Calculated properties

vapor-phase conversion of MoCl5 and Al(C2H5)3 into Mo(C2H5)Cl4 and Al(C2H5)2Cl by exchange of ligands; ωB97X-D3(BJ); Mo-Cl distance (reacting bond in the first reactant): 2.28 Å; Mo-Cl Mayer bond order (reacting bond in the first reactant): 1.13; Hirshfeld charge on the Mo in the first reactant: 0.65 e; Al-C distance (reacting bond in the second reactant): 1.96 Å; Al-C Mayer bond order (reacting bond in the second reactant): 1.03; Hirshfeld charge on the Al in the second reactant: 0.57 e
reactant complex of the gas-phase ligand exchange Mo((CH3)3CN)2Cl2 + BH3 → MoH((CH3)3CN)2Cl + BH2Cl, singlet; ωB97X-D3(BJ); Mo-Cl distance (bond that the reaction breaks): 2.28 Å; Mo-Cl Mayer bond order (bond that the reaction breaks): 1.04; B-H distance (bond that the reaction breaks): 1.26 Å; B-H Mayer bond order (bond that the reaction breaks): 0.70; Mo-H distance (bond that the reaction forms): 2.10 Å; Mo-H Mayer bond order (bond that the reaction forms): 0.26